ωB97X-D3(BJ) predicts that gaseous SiH2BrI⁺ (doublet, cation of: bromoiodosilane) has a Hirshfeld atomic spin population of bromine of 0.31 and a Hirshfeld atomic spin population of iodine of 0.68.
r2SCAN-D4//ωB97X-D3(BJ) gives the gas-phase dissociative electron attachment e⁻ + iPr-fmd → (CH3)2CHNCH⁻ + NiPr (parent molecule: the neutral radical of the N,N'-diisopropylformamidinato ligand) (remark: not checked against measurements) a thermochemical onset at 0 K of 3.09 eV.
transition-state theory on r2SCAN+rVV10 gives MoO2Cl2 adsorbed on a full inhibitor layer of pyridine (bound by pyridine → pyridine*; 2.1 per nm²) on amorphous SiO2 surface bearing 4.1 OH groups per nm² (surface cell area 1.45 nm²) (remark: not checked against measurements; one patch of a glass that a learned potential made; the slab has a lower form; with estimated vibrations) an activation energy of non-dissociative desorption at 400 °C (Arrhenius) of 1.00 eV, a log10 of the attempt frequency for molecular desorption in s⁻¹ at 400 °C of 17.3, a log10 of the rate coefficient for molecular desorption in s⁻¹ at 250 °C of 7.6, a log10 of the rate coefficient for molecular desorption in s⁻¹ at 400 °C of 9.8 and a log10 of the rate coefficient for molecular desorption in s⁻¹ at 550 °C of 11.1.
PBE0-D3(BJ) gives gaseous Ag(NEtMe) an electric dipole moment of 2.58 D, a HOMO level of -5.12 eV, a calculated H-L gap of 2.81 eV, an E_ZPE of 284.8 kJ mol⁻¹, a S⦵(298 K) of 358 J/(mol K) and a harmonic ν̃ of the most intense IR band of 2907 cm-1.
r2SCAN-D4//ωB97X-D3(BJ) gives the gas-phase dissociative ionization e⁻ + MoCl5(NHtBu) → MoCl4(NHtBu)⁺ + Cl + 2 e⁻ (remark: not checked against measurements; the neutral has a lower form) a thermochemical onset at 0 K of 9.67 eV.
RPBE//rev-vdW-DF2 gives the reaction CH3CC* + O* → CH2CC* + OH* on W(110) (remark: not checked against measurements) a surface reaction energy ΔE, each adsorbate in its own cell of 1.52 eV.
r2SCAN predicts that substitutional Al on Cu sites at the θ-CuAl2 (101)[010] symmetric tilt boundary (number of solute atoms per unit GB area = 1.08 nm⁻²) (remark: a lower structure of the clean boundary exists; the solute's site lies off the boundary plane) has a shortest aluminum-copper distance of 2.45 Å, a minimum Al-Al internuclear distance of 2.59 Å and a grain boundary expansion relative to the clean boundary, measured along the boundary normal of 0.05 Å.
transition-state theory on r2SCAN+rVV10 gives the reaction N-H* + ZnEt2 → N-ZnEt* + C2H6 (first ligand exchange) on NH2/NH-terminated β-Si3N4(0001) (6.0 NH2 nm⁻², 6.0 NH nm⁻²) (1.50 nm² supercell) (remark: this method missed its lab check on barriers) a lg(k/s⁻¹), adsorbed state → TS, at 300 °C of 2.3 and a lg(k/s⁻¹), adsorbed state → TS, at 400 °C of 3.9.
transition-state theory on r2SCAN+rVV10 predicts that the reaction Mo(PhEt)2 → C16H19Mo* + H* (by C-H scission; Mo(PhEt)2 = bis(ethylbenzene)molybdenum) at a full inhibitor layer of pyridine (bound by pyridine → C5H4N* + ½ H2; 4.6 per nm²), less one molecule per cell, on bare (110) face of molybdenum (at a gas pressure of 10 Pa, in a 1.54 nm² simulation cell) (remark: not checked against measurements; a spectator ligand has slipped on or left its metal; a structure isn't fully relaxed; with estimated vibrations) has a log10 of the reactive sticking probability at 250 °C of -15.0.
rev-vdW-DF2 predicts that solid Sr(C9H10BN6)2 (C9H10BN6 has SMILES c1cnn([BH-](n2cccn2)n2cccn2)c1) (molecular solid crystallizing in P21/c, primitive cell containing 4 formula units) has an average Sr-N bond distance of 2.624 Å, a smallest intermolecular N–H separation of 2.54 Å, a smallest intermolecular C–H separation of 2.67 Å and a nearest C–C distance between neighbouring molecules of 3.38 Å.
LAK on r2SCAN geometries predicts that a Ga atom (bonded to 5 O; to 6 O without the defect; 2.25 Å from the defect) at an O vacancy (charge 0; the missing O was bonded to 3 Ga; nearest metals Ga at 1.5 Å, Ga at 1.7 Å, Ga at 2.3 Å, Ga at 3.1 Å and Zn at 3.1 Å) in a-In–Ga–Zn–O with cation ratio In:Ga:Zn = 1:4:1 (remark: such values missed their lab check; a learned potential made the glass) has a C_Q (e²qQ/h) of ⁷¹Ga of -26.2 MHz.
ωB97M-V/SMD//B3LYP-D4 with no outer waters gives [In(C6H8N3O2)(H2O)3]²⁺(aq) (octahedral, singlet, ligand bound by 1 amine N, 1 carboxyl O and 1 ring N, protonated at ring N; ligand, in any protonation state: L-histidinate) an intrinsic atomic orbital partial charge on indium of 1.62 e, an intrinsic atomic orbital charge on the L-histidinate ligand of -0.19 e, an average H2O ligand charge (IAO) of 0.19 e and a net atomic charge of the most positive H from IAO population analysis of 0.447 e.